- AuKS (space group Cmcm): HSE06@PBE computed largest spacing between adjacent energy levels near the Fermi level 2.950 eV, computed energy separation between the highest filled and lowest empty states 2.950 eV
- Ga<sub>3</sub>InAl<sub>2</sub>AsN<sub>5</sub> (space group P3): AM05 harmonic mean of the directional hole effective masses 0.689 m_0
- zinc-blende SnGe, neutral tin vacancy, 32-atom supercell: r²SCAN D(E) averaged from about 0.4 eV below to about 0.4 eV above E<sub>F</sub> 0.286 states/eV per atom
- (010) δ-PbCsI<sub>3</sub> surface, 4.8 Å slab: MACE-MPA-0 (machine-learned potential) surface energy 0.08 J m⁻²